DFT results

Compound  Space group  System  Functional  Remark  Result
FeSi₂ (iron silicide)  -  slab model of the (110) surface, about 8 Å thick  WC  -  density of electronic states g(E) within roughly 0.2 eV on either side of the Fermi level 0.706 states/eV per atom
cubic MnNi₂Zn intermetallic  No. 225  (1 1 0) surface, 8.0 Å film  DFT (LDA)  -  density of electronic states g(E) within roughly 0.2 eV on either side of the Fermi level 0.605 states/eV per atom; largest on-site spin moment 3.532 μ_B
tetragonal Ni₅AlSe₂ (nickel aluminum selenide)  No. 139  two-dimensional crystal, 3 layers  DFT (LDA)  -  density of electronic states g(E) within roughly 0.2 eV on either side of the Fermi level 0.491 states/eV per atom
orthorhombic Hf₅Ru₆Sn intermetallic  No. 71  (0 0 1) surface, 6.8 Å film  optB88-vdW  -  density of electronic states g(E) within roughly 0.2 eV on either side of the Fermi level 0.747 states/eV per atom
rhombohedral Sc₂InS (scandium indium sulfide)  No. 160  -  DFT-HSE06  -  density of electronic states g(E) within roughly 0.2 eV on either side of the Fermi level 0.381 states/eV per atom; mean carrier speed at the Fermi energy 4.750 10⁵ m/s
HfIrCoAl  F-43m  -  DFT-PBEsol  -  density of electronic states g(E) within roughly 0.2 eV on either side of the Fermi level 0.374 states/eV per atom; mean carrier speed at the Fermi energy 3.863 10⁵ m/s; degree of spin polarisation around EF 51.59 %; modulus of rigidity (Hill average) 83.19 GPa; VRH Young's modulus 220.0 GPa; elastic constant C11 282.7 GPa
hexagonal GdCuCd intermetallic  No. 189  -  DFT-r2SCAN  -  density of electronic states g(E) within roughly 0.2 eV on either side of the Fermi level 0.685 states/eV per atom; degree of spin polarisation around EF 17.21 %; largest on-site spin moment 7.256 μ_B
orthorhombic SrNiGe₂ (strontium nickel germanide)  No. 63  -  DFT (LDA)  -  density of electronic states g(E) within roughly 0.2 eV on either side of the Fermi level 0.519 states/eV per atom
YAgSn intermetallic  -  slab model of the (10-10) surface, about 8 Å thick  SOGGA  -  density of electronic states g(E) within roughly 0.2 eV on either side of the Fermi level 0.631 states/eV per atom
tetragonal YHfIr₂ intermetallic  No. 123  (1 1 0) surface, 9.1 Å film  DFT-HSE06  -  density of electronic states g(E) within roughly 0.2 eV on either side of the Fermi level 0.376 states/eV per atom
tetragonal GdTe₂ (gadolinium telluride)  No. 129  -  PBEsol+SOC  doubtful  density of electronic states g(E) within roughly 0.2 eV on either side of the Fermi level 0.740 states/eV per atom
ScHfN  P3m1  (11-20) surface, 6.4 Å film  rMS-RPBEl  -  density of electronic states g(E) within roughly 0.2 eV on either side of the Fermi level 0.877 states/eV per atom
tetragonal La₄CuZn intermetallic  No. 123  -  vdW-DF3-opt1  -  density of electronic states g(E) within roughly 0.2 eV on either side of the Fermi level 1.240 states/eV per atom
tetragonal YRh₃P (yttrium rhodium phosphide)  No. 107  (1 0 0) surface, 5.9 Å film  r2SCAN+SOC  -  density of electronic states g(E) within roughly 0.2 eV on either side of the Fermi level 0.578 states/eV per atom
orthorhombic GdRu₂B₂ (gadolinium ruthenium boride)  No. 70  (0 1 0) surface, 4.4 Å film  optPBE-vdW  -  density of electronic states g(E) within roughly 0.2 eV on either side of the Fermi level 0.778 states/eV per atom; degree of spin polarisation around EF -6.43 %; largest on-site spin moment 6.752 μ_B
rhombohedral BaPtZnIn intermetallic  No. 160  (11-20) surface, 6.7 Å film  DFT-PBEsol  -  density of electronic states g(E) within roughly 0.2 eV on either side of the Fermi level 0.456 states/eV per atom
Ti₃RuZn₂ intermetallic  -  slab model of the (101) surface, about 9 Å thick ({310} on the underlying cubic axes)  WC  -  density of electronic states g(E) within roughly 0.2 eV on either side of the Fermi level 0.868 states/eV per atom
tetragonal V₈Sn intermetallic  No. 139  (1 0 1) surface, 5.8 Å film  DFT (LDA)  -  density of electronic states g(E) within roughly 0.2 eV on either side of the Fermi level 1.427 states/eV per atom
tetragonal NiLaBN (1 0 0) surface  No. 129  3.7 Å film  WC  doubtful  density of electronic states g(E) within roughly 0.2 eV on either side of the Fermi level 0.549 states/eV per atom
tetragonal Ag₃Cu₇ intermetallic  No. 123  (1 0 1) surface, 11.2 Å film  DFT-PBEsol  -  density of electronic states g(E) within roughly 0.2 eV on either side of the Fermi level 0.273 states/eV per atom
monoclinic Mg₂Pd₃Zn₄ intermetallic  No. 12  -  vdW-DF-cx  -  density of electronic states g(E) within roughly 0.2 eV on either side of the Fermi level 0.289 states/eV per atom
InPd₄Sb₃ (indium palladium antimonide)  -  slab model of the (010) surface, about 11 Å thick (on the ordered crystal's own axes), with As for the outermost Sb  DFT-r2SCAN  -  density of electronic states g(E) within roughly 0.2 eV on either side of the Fermi level 0.535 states/eV per atom
tetragonal Mg₂Ag₂In intermetallic  No. 127  (1 0 0) surface, 7.5 Å film  DFT-HSE06  doubtful  density of electronic states g(E) within roughly 0.2 eV on either side of the Fermi level 0.355 states/eV per atom
rhombohedral La₂BiS (lanthanum bismuth sulfide)  No. 166  -  DFT-r2SCAN  -  density of electronic states g(E) within roughly 0.2 eV on either side of the Fermi level 0.488 states/eV per atom; mean carrier speed at the Fermi energy 4.622 10⁵ m/s
tetragonal La₂RhAl₄Ge₂ (lanthanum rhodium aluminum germanide)  No. 139  (1 0 0) surface, 6.4 Å film  DFT-r2SCAN  -  density of electronic states g(E) within roughly 0.2 eV on either side of the Fermi level 0.476 states/eV per atom
tetragonal Mn₃Si₄ (manganese silicide)  No. 139  (0 0 1) surface, 9.2 Å film  DFT-PBEsol  -  density of electronic states g(E) within roughly 0.2 eV on either side of the Fermi level 0.881 states/eV per atom; largest on-site spin moment 0.000 μ_B
tetragonal Zr₂RuPd intermetallic  No. 123  (1 1 0) surface, 6.8 Å film  DFT-HSE06  -  density of electronic states g(E) within roughly 0.2 eV on either side of the Fermi level 0.575 states/eV per atom
tetragonal Nb₅Mo₄ intermetallic  No. 139  (1 0 1) surface, 12.1 Å film  DFT-PBEsol  -  density of electronic states g(E) within roughly 0.2 eV on either side of the Fermi level 0.889 states/eV per atom
orthorhombic PuNiC₂ (plutonium nickel carbide)  No. 38  (0 1 0) surface, 4.5 Å film  DFT-HSE06  -  density of electronic states g(E) within roughly 0.2 eV on either side of the Fermi level 0.147 states/eV per atom; degree of spin polarisation around EF 20.00 %; largest on-site spin moment 4.490 μ_B
TiNbGe  I4/mmm  (100) surface, 11.2 Å film  DFT-HSE06  -  density of electronic states g(E) within roughly 0.2 eV on either side of the Fermi level 0.646 states/eV per atom
LaAuGaAl₂ intermetallic  -  slab model of the (100) surface, about 9 Å thick ({100} on the underlying tetragonal axes), with Sn for the outermost Al  DFT-HSE06  -  density of electronic states g(E) within roughly 0.2 eV on either side of the Fermi level 0.318 states/eV per atom
tetragonal RhAg₂Zn₅ intermetallic  No. 139  (1 0 0) surface, 5.9 Å film  DFT (LDA)  doubtful  density of electronic states g(E) within roughly 0.2 eV on either side of the Fermi level 0.335 states/eV per atom